Simulation summary

| compound | space group | theory | result |
|---|---|---|---|
| nickel monoaluminide | Pmmn, No. 59 | HSE | density of states within about 0.2 eV of the Fermi level 0.322 states/eV per atom; mean Fermi velocity 7.653 10⁵ m/s |
| Mo4TaW | Cmmm, No. 65 | AM05+SOC | density of states within about 0.2 eV of the Fermi level 0.484 states/eV per atom |